When polar orthorhombic (Pca21) HfO2 with La on 12.5% of the cation sites and compensating vacancies on 3.12% of the O sites (clamped to the polar phase's (001) plane at -2% biaxial strain, in its own lowest orientation, one quasi-random Hf28La4O62 cell) is calculated with GGA-PBEsol (remark: not checked against measurements), the calculated band gap (counting any defect levels) is 3.88 eV. We ran HSE06 on r2SCAN+rVV10 geometries on HfO₂ (polar orthorhombic Pca2₁) doped with Y on 12.5% of the cation sublattice and charge-balanced by vacancies on 3.12% of O sites ((001)-oriented film at +2% biaxial strain, single Hf₂₈Y₄O₆₂ special quasirandom structure) (remark: not checked against measurements) and found that its calculated band gap (counting any defect levels) is 5.36 eV. We ran HSE06 on r2SCAN+rVV10 geometries on ZrO₂ in the tetragonal P42/nmc structure with Nd replacing 6.25% of the cations, charge-balanced by vacancies on 1.56% of the O sites (in-plane lattice fixed to the polar phase's (001) plane at -2% biaxial strain, most stable orientation of this phase, one Zr₃₀Nd₂O₆₃ special quasirandom structure) (remark: not checked against measurements; 4f levels left out) and found that its calculated band gap (counting any defect levels) is 5.55 eV. We ran r²SCAN on Ba+Nb co-substituted ZrO₂ with the tetragonal P42/nmc structure (cation-site fractions: 6.25% Ba, 12.5% Nb) (0 GPa, Zr₂₆Nb₄Ba₂O₆₄ quasirandom supercell, single configuration) (remark: not checked against measurements; the tetragonal cell is distorted, and is tetragonal only on average) and found that its calculated band gap (counting any defect levels) is 3.43 eV. We ran HSE06 on r2SCAN+rVV10 geometries on polar orthorhombic ZrO₂ (space group Pca2_1) with 6.25% of the cations replaced by Sr and 6.25% by Mo (0 GPa, Zr₂₈Sr₂Mo₂O₆₄ quasirandom supercell, single configuration) (remark: not checked against measurements) and found that its calculated band gap (counting any defect levels) is 3.28 eV. We ran HSE06 on r2SCAN+rVV10 geometries on polar orthorhombic (Pca21) HfO2 with Sr on 6.25% of the cation sites and compensating vacancies on 3.12% of the O sites, with the dopants filling adjacent cation planes in turn, normal to the polar phase's c axis (stress-free, Hf30Sr2O62 cell, uniform polarization reversal with the polar and spacer layers swapping roles) and found that its calculated band gap (at the transition state) is 5.47 eV. When Cd-substituted ZnO in the layered hexagonal phase, kept flat, with Cd at 25% cation-site occupancy (in-plane lattice fixed to that of wurtzite (0001) at 0% biaxial strain, one Zn₃₆Cd₁₂O₄₈ special quasirandom structure) is calculated with HSE06 on r2SCAN+rVV10 geometries (remark: this method missed its lab check), the calculated band gap (counting any defect levels) is 2.34 eV. When B3-type AlN with cation-site occupancies of 16.7% Be and 16.7% Ge (0 GPa, Al₃₂Be₈Ge₈N₄₈ quasirandom supercell, single configuration) is calculated with GGA-PBEsol (remark: the same calculation in HSE06 missed its lab check), the calculated band gap (counting any defect levels) is 2.73 eV. When HfO₂:Sn (Pca2₁, Sn on 6.25% of cation sites) ((001) film, -2% biaxial strain, Hf₃₀Sn₂O₆₄ SQS cell, homogeneous polarization switching with polar and spacer layers interchanged) is calculated with HSE06 on r2SCAN+rVV10 geometries, the calculated band gap (at the transition state) is 5.73 eV. We ran HSE06 on r2SCAN+rVV10 geometries on antipolar orthorhombic (Pbca) Hf₀.₅Zr₀.₅O₂ doped with 12.5 cat.% Sc, charge-compensated by oxygen vacancies on 3.12% of the O sites (in-plane lattice fixed to the polar phase's (111) plane at 0% biaxial strain, most stable orientation of this phase, one Hf₁₄Zr₁₄Sc₄O₆₂ special quasirandom structure) (remark: not checked against measurements) and found that its calculated band gap (counting any defect levels) is 5.31 eV. We ran HSE06 on r2SCAN+rVV10 geometries on polar orthorhombic (Pca21) Hf0.25Zr0.75O2 with Ca on 6.25% of the cation sites and compensating vacancies on 3.12% of the O sites (stress-free, one quasi-random Zr23Hf7Ca2O62 cell) (remark: not checked against measurements) and found that its calculated band gap (counting any defect levels) is 5.05 eV. We ran r²SCAN on P21/c ZrO₂ co-doped with 3.12% Sc on the cation sublattice and 1.56% H on the anion sublattice (0 GPa, Zr₃₁ScO₆₃H quasirandom supercell, single configuration) (remark: not checked against measurements) and found that its calculated band gap (counting any defect levels) is 4.19 eV.